Relaxed structures from a DFT study of an As dangling bond (backed by two Ga and one Al) near the interface of Al2O3 on As-terminated GaAs(001)

They can include metastable forms and reference structures, such as a clean host or a free molecule. Learned potentials proposed many of the starting structures, and made any amorphous part.

A reaction's end (Al56As56Ga48H5O78, charge -1), relaxed in HSE06:
243
Lattice="11.3358 0 0 0 11.3358 0 -0.0883 -0.3394 31.3893" pbc="T T T"
As 9.613 3.503 0.019
As 1.11 6.529 0.249
As 0.842 0.442 0.286
As 3.611 3.531 0.261
As 7.545 7.403 0.283
H 0.061 5.46 0.517
As 10.363 10.041 0.505
As 4.853 10.197 0.711
As 6.569 0.608 0.896
Ga 8.566 5.324 1.367
Ga 2.736 5.324 1.668
Ga 5.367 2.7 1.753
Ga 0.021 8.106 1.777
Ga 2.699 11.067 1.791
Ga 5.897 8.24 1.86
Ga 8.604 10.949 2.024
Ga 10.762 3.091 2.081
As 7.053 4.002 2.989
H 9.802 3.998 3.03
As 4.251 6.792 3.037
As 9.83 6.741 3.107
As 4.099 1.171 3.248
As 1.409 3.981 3.228
As 1.447 9.514 3.215
As 9.938 1.126 3.31
As 7.148 9.594 3.434
Ga 8.433 2.592 4.543
Ga 5.644 5.356 4.483
Ga 11.286 5.38 4.568
Ga 2.87 8.12 4.603
Ga 0.018 10.971 4.627
Ga 5.602 11.087 4.644
Ga 2.741 2.567 4.688
Ga 8.55 8.1 4.703
As 7.039 1.169 6.029
As 4.233 3.989 6.013
As 9.864 3.964 6.017
As 7.032 6.718 6.034
As 1.397 6.764 6.031
As 4.221 9.602 6.031
As 1.372 1.087 6.075
As 9.934 9.586 6.073
Ga 11.261 2.521 7.44
Ga 5.623 2.56 7.444
Ga 5.647 8.187 7.436
Ga 8.464 11.039 7.42
Ga 8.46 5.334 7.464
Ga 2.804 5.364 7.456
Ga 0.019 8.18 7.468
Ga 2.808 11.014 7.473
As 4.232 1.121 8.87
As 9.871 1.099 8.883
As 1.376 3.921 8.861
As 7.042 3.934 8.896
As 4.223 6.789 8.879
As 9.897 6.77 8.859
As 1.4 9.591 8.901
As 7.065 9.606 8.859
Ga 2.8 2.516 10.29
Ga 8.455 2.513 10.305
Ga 11.289 5.337 10.276
Ga 5.643 5.379 10.291
Ga 2.809 8.183 10.32
Ga 8.482 8.179 10.277
Ga 5.663 11.047 10.278
Ga 11.289 10.99 10.287
As 1.384 1.064 11.682
As 4.225 3.966 11.699
As 9.836 3.97 11.717
As 1.38 6.728 11.714
As 7.084 6.764 11.729
As 4.237 9.637 11.694
As 9.863 9.584 11.732
As 7.081 1.089 11.753
Ga 11.243 2.471 13.017
Ga 5.68 2.587 13.101
Ga 11.254 8.106 13.107
Ga 5.683 8.243 13.074
Ga 2.826 11.032 13.141
Ga 2.798 5.332 13.161
Ga 8.441 5.352 13.242
Ga 8.485 10.997 13.214
As 1.353 3.79 14.441
As 4.254 1.21 14.493
As 4.293 6.832 14.497
As 1.374 9.514 14.461
As 9.947 1.107 14.551
As 7.031 9.559 14.626
As 7.032 3.904 14.689
As 9.898 6.751 14.673
Ga 11.217 5.056 15.907
Ga 2.827 8.193 15.908
Ga 0.104 10.988 15.914
Ga 5.656 11.152 15.913
Ga 2.788 2.513 15.996
Ga 5.485 5.327 16.022
Ga 8.528 2.443 16.092
Ga 8.533 8.244 16.134
As 1.922 6.082 16.995
As 3.686 10.219 17.153
As 9.552 10.185 17.158
As 1.855 0.616 17.406
As 3.687 4.374 17.433
As 10.133 3.595 17.508
As 7.057 6.683 17.514
As 7.032 1.035 17.562
H 5.934 2.12 17.739
H 1.462 6.35 18.409
Al 8.703 5.2 18.6
Al 10.027 9.83 19.421
Al 4.229 10.245 19.503
O 9.738 6.098 19.708
Al 6.386 7.376 19.731
O 10.888 8.319 19.954
O 5.048 8.707 20.006
O 5.301 0.268 20.098
O 8.394 10.114 20.12
O 8.187 4.322 20.158
O 2.221 7.463 20.248
O 2.56 10.283 20.176
Al 7.268 0.115 20.288
O 2.724 1.967 20.279
Al 1.475 0.55 20.423
O 5.478 3.227 20.429
Al 1.176 9.053 20.402
O 0.057 10.635 20.421
O 5.119 6.239 20.461
O 8.259 1.585 20.566
Al 4.44 1.774 20.586
O 0.257 1.942 20.614
O 0.357 4.609 20.634
Al 3.931 7.532 20.709
Al 7.249 3.051 20.819
O 2.842 4.656 20.825
Al 1.55 5.881 20.81
O 7.737 7.73 20.797
Al 9.887 4.744 20.935
Al 9.586 7.407 20.928
Al 1.53 3.241 20.962
Al 4.593 4.675 21.145
Al 9.985 1.643 21.295
Al 7.867 9.225 21.861
O 9.691 3.252 22.07
O 9.6 8.889 22.142
O 7.209 10.907 22.117
O 9.738 6.04 22.184
O 1.051 9.027 22.172
O 1.773 0.603 22.292
O 4.399 1.683 22.353
O 3.76 7.706 22.44
Al 10.928 10.107 22.391
O 10.145 0.386 22.5
O 1.327 6.342 22.522
O 7.013 2.885 22.592
O 1.47 3.419 22.901
O 4.855 4.505 22.856
O 4.14 10.229 22.931
Al 3.405 0.375 23.03
Al 2.068 7.89 23.019
O 6.673 8.514 23.162
Al 4.933 8.8 23.27
Al 5.456 2.584 23.448
Al 8.569 3.042 23.422
Al 1.34 1.773 23.587
Al 7.522 0.207 23.749
Al 1.308 5.036 23.72
Al 9.536 5.914 23.913
O 8.643 1.528 24.231
O 11.204 10.308 24.19
O 6.02 0.916 24.356
O 8.484 4.492 24.361
O 8.749 7.378 24.445
O 2.743 1.115 24.501
Al 10.049 0.386 24.554
O -0.032 1.77 24.629
Al 4.609 5.031 24.593
O 2.767 5.573 24.585
O 8.66 10.393 24.554
O 11.099 5.35 24.656
O 2.054 8.455 24.668
Al 6.735 7.653 24.812
O 4.976 3.3 24.95
O 4.925 8.23 24.933
O 6.287 5.921 25.011
Al 9.117 8.866 25.336
Al 0.777 9.492 25.399
Al 7.497 4.88 25.834
Al 3.474 8.993 25.808
O 4.258 10.58 25.934
Al 5.614 0.35 25.993
Al 2.863 0.525 26.192
O 7.571 8.5 26.251
O 10.727 8.719 26.28
Al -0.025 1.95 26.421
Al 2.746 6.003 26.377
O 1.935 10.31 26.368
O 10.298 0.475 26.501
O 4.166 5.017 26.468
Al 10.83 5.1 26.505
O 8.991 5.607 26.584
Al 4.749 3.367 26.731
O 4.462 1.496 26.821
O 1.707 1.835 26.826
O 6.998 0.045 26.908
O 10.609 3.442 26.949
O 1.157 5.574 26.948
O 3.178 7.653 26.948
O 6.564 3.824 26.958
Al 7.712 8.37 27.976
Al 11.117 8.648 28.108
Al 10.33 0.257 28.277
O 3.819 3.139 28.41
Al 8.838 5.636 28.363
O 7.424 6.705 28.469
Al 6.953 0.109 28.625
Al 1.695 2.299 28.581
O 10.562 5.501 28.603
O 9.402 8.563 28.604
O 0.212 10.3 28.625
Al 4.456 1.379 28.733
O 11.187 1.74 28.683
Al 6.824 3.553 28.734
O 1.054 7.588 28.661
Al 2.981 7.678 28.743
O 8.496 4.003 28.843
Al 1.063 5.707 28.893
O 5.155 -0.256 28.967
O 6.256 1.907 28.967
O 2.926 5.866 29.049
O 8.799 -0.044 29.104
O 2.676 0.859 29.053
Al 10.536 3.513 29.058
O 1.06 3.858 29.122
O 7.092 9.504 29.19
O 4.853 7.76 29.273
O 2.979 9.395 29.325
O 5.691 4.845 29.41
Al 3.93 4.468 29.628
Al 1.77 10.685 29.58
Al 6.123 6.562 29.743
Al 4.786 9.523 29.713
Al 8.775 9.663 29.971
H 6.834 0.461 30.827

A reaction's end (Al56As56Ga48H5O78, charge -1), relaxed in HSE06:
243
Lattice="11.3358 0 0 0 11.3358 0 -0.0883 -0.3394 31.3893" pbc="T T T"
As 1.866 7.13 0.047
As 9.406 3.267 0.207
As 3.629 3.536 0.24
As 7.542 7.308 0.319
As 0.853 0.406 0.381
As 10.328 10.034 0.533
H 0.246 5.537 0.616
As 4.85 10.145 0.734
H 11.063 5.021 0.802
As 6.571 0.587 0.9
Ga 8.526 5.27 1.443
Ga 2.796 5.434 1.543
Ga 0.248 8.067 1.612
Ga 11.156 2.488 1.679
Ga 5.394 2.695 1.717
Ga 5.896 8.18 1.875
Ga 2.76 11.006 1.872
Ga 8.592 10.951 2.06
As 1.371 3.939 3.033
As 7.055 3.969 3.044
As 9.956 6.714 2.988
As 4.292 6.742 3.088
As 4.139 1.178 3.246
As 1.442 9.5 3.249
As 9.951 1.131 3.338
As 7.164 9.55 3.43
Ga 5.678 5.347 4.538
Ga 11.305 5.313 4.489
Ga 2.729 2.601 4.601
Ga 8.429 2.577 4.581
Ga 2.891 8.093 4.597
Ga 8.634 8.054 4.622
Ga 5.623 11.056 4.636
Ga 0.038 10.967 4.655
As 1.413 1.104 6.047
As 7.064 1.126 6.027
As 4.234 3.96 5.996
As 9.892 3.953 6
As 1.413 6.693 5.978
As 7.108 6.714 6.015
As 4.24 9.581 6.024
As 9.957 9.545 6.053
Ga 5.634 2.535 7.423
Ga 11.294 2.505 7.423
Ga 2.823 5.335 7.444
Ga 0.044 8.127 7.428
Ga 5.691 8.173 7.411
Ga 8.497 10.997 7.414
Ga 8.495 5.324 7.461
Ga 2.834 11.009 7.451
As 4.252 6.772 8.846
As 4.255 1.1 8.86
As 9.899 1.079 8.858
As 1.395 3.905 8.856
As 7.062 3.915 8.867
As 9.928 6.75 8.855
As 1.42 9.563 8.856
As 7.087 9.587 8.855
Ga 2.822 2.499 10.28
Ga 8.475 2.494 10.281
Ga -0.021 5.32 10.275
Ga 5.664 5.362 10.269
Ga 2.836 8.17 10.289
Ga 8.508 8.161 10.269
Ga -0.021 10.963 10.26
Ga 5.685 11.03 10.272
As 1.403 1.041 11.66
As 7.104 1.076 11.736
As 4.246 3.954 11.681
As 9.852 3.952 11.698
As 1.407 6.721 11.695
As 7.102 6.747 11.71
As 4.254 9.62 11.676
As 9.886 9.571 11.716
Ga 11.262 2.453 12.996
Ga 5.702 2.576 13.084
Ga 2.819 5.324 13.146
Ga 11.277 8.093 13.095
Ga 5.703 8.228 13.058
Ga 2.844 11.015 13.126
Ga 8.459 5.337 13.227
Ga 8.507 10.984 13.201
As 1.367 3.78 14.418
As 9.965 1.096 14.536
As 4.272 1.198 14.469
As 4.311 6.823 14.48
As 1.392 9.503 14.451
As 7.047 9.55 14.609
As 7.049 3.894 14.672
As 9.914 6.74 14.658
Ga 11.234 5.045 15.893
Ga 2.849 8.185 15.898
Ga 0.12 10.978 15.903
Ga 5.674 11.148 15.899
Ga 2.804 2.503 15.97
Ga 5.499 5.317 16.006
Ga 8.542 2.431 16.078
Ga 8.545 8.235 16.124
As 1.941 6.073 16.977
As 3.704 10.219 17.141
As 9.559 10.183 17.14
As 1.872 0.616 17.385
As 3.702 4.36 17.412
As 7.041 1.038 17.548
As 10.141 3.591 17.494
As 7.055 6.68 17.501
H 5.946 2.128 17.71
H 1.489 6.346 18.391
Al 8.701 5.194 18.582
Al 10.028 9.853 19.412
Al 4.234 10.262 19.497
O 9.739 6.102 19.676
Al 6.372 7.384 19.717
O 10.883 8.333 19.934
O 5.046 8.719 19.992
O 5.3 0.293 20.096
O 8.193 4.325 20.145
O 8.4 10.139 20.116
O 2.224 7.469 20.238
O 2.564 10.287 20.162
Al 7.262 0.124 20.31
O 2.722 1.981 20.272
Al 1.485 0.554 20.44
Al 1.178 9.058 20.387
O 0.068 10.641 20.409
O 5.476 3.257 20.453
O 5.113 6.257 20.475
O 8.238 1.602 20.591
Al 4.438 1.8 20.591
O 0.361 4.628 20.64
O 0.259 1.947 20.653
Al 3.929 7.558 20.717
Al 7.246 3.077 20.843
O 2.848 4.663 20.82
Al 1.563 5.893 20.825
O 7.725 7.746 20.774
Al 9.887 4.753 20.918
Al 9.574 7.418 20.887
Al 1.534 3.258 20.966
Al 4.588 4.702 21.181
Al 9.972 1.653 21.316
Al 7.856 9.22 21.869
O 9.679 3.27 22.077
O 9.717 6.061 22.144
O 9.588 8.874 22.124
O 7.19 10.901 22.119
O 1.048 9.023 22.159
O 1.821 0.593 22.285
O 4.402 1.717 22.358
O 3.76 7.731 22.448
Al 10.914 10.082 22.374
O 10.116 0.353 22.474
O 1.381 6.352 22.538
O 7.004 2.951 22.619
O 1.5 3.439 22.904
O 4.819 4.544 22.902
O 4.198 10.247 22.91
Al 2.073 7.919 23.038
Al 3.451 0.384 23.051
O 6.677 8.5 23.175
Al 4.941 8.801 23.291
Al 8.567 3.075 23.447
Al 1.381 1.78 23.549
Al 5.434 2.649 23.457
Al 1.356 5.059 23.746
Al 7.482 0.215 23.755
Al 9.534 5.954 23.866
O 8.627 1.529 24.198
O 11.162 10.265 24.169
O 5.984 0.921 24.363
O 8.519 4.529 24.396
Al 10.026 0.363 24.488
O 2.753 1.129 24.506
O -0.026 1.698 24.519
O 8.752 7.389 24.463
O 8.624 10.396 24.548
O 11.106 5.419 24.578
Al 4.572 5.063 24.674
O 2.734 5.568 24.723
O 2.068 8.52 24.676
Al 6.743 7.646 24.837
O 4.959 3.316 24.975
O 4.928 8.213 24.951
O 6.312 5.922 25.063
Al 9.107 8.886 25.351
Al 0.762 9.525 25.408
Al 3.481 8.934 25.842
Al 7.543 4.905 25.89
O 4.19 10.555 25.929
Al 5.552 0.327 25.987
Al 2.812 0.536 26.202
Al -0.052 1.961 26.276
Al 10.813 5.059 26.348
O 7.571 8.496 26.276
O 10.704 8.764 26.29
O 1.832 10.388 26.421
O 10.278 0.502 26.469
O 4.2 5.025 26.523
Al 4.767 3.361 26.748
O 10.553 3.428 26.652
O 9.05 5.627 26.69
Al 2.724 5.948 26.657
O 4.414 1.476 26.823
O 1.633 1.857 26.831
O 6.927 0.011 26.911
O 6.596 3.819 26.975
O 1.017 5.569 27.028
O 3.12 7.681 27.032
Al 7.705 8.366 28.006
Al 11.084 8.717 28.101
Al 10.264 0.355 28.244
O 3.846 3.146 28.389
Al 8.852 5.602 28.472
O 7.429 6.704 28.518
Al 6.889 0.114 28.626
Al 1.531 2.315 28.579
O 9.386 8.611 28.619
Al 4.401 1.399 28.74
O 0.96 7.611 28.66
O 0.137 10.383 28.665
O 11.059 1.839 28.759
Al 6.792 3.55 28.756
O 2.879 5.803 28.794
Al 2.868 7.694 28.878
O 5.093 -0.244 29.003
O 6.217 1.901 28.967
O 8.457 3.973 28.955
O 10.488 5.42 29.028
Al 0.965 5.713 28.992
O 8.749 0.02 29.079
O 2.59 0.927 29.065
O 7.086 9.519 29.212
O 1.022 3.85 29.278
O 4.798 7.771 29.321
O 2.905 9.472 29.324
O 5.656 4.862 29.408
Al 10.473 3.546 29.477
Al 1.709 10.758 29.544
Al 3.894 4.478 29.57
Al 4.695 9.535 29.733
Al 6.086 6.57 29.76
Al 8.778 9.75 29.937
H 6.863 0.413 30.836
